Simulation summary

formula	space group	theory	density of electronic states g(E) within roughly 0.4 eV on either side of the Fermi level [states/eV per atom]
YWO₄	#15	BLYP	0.478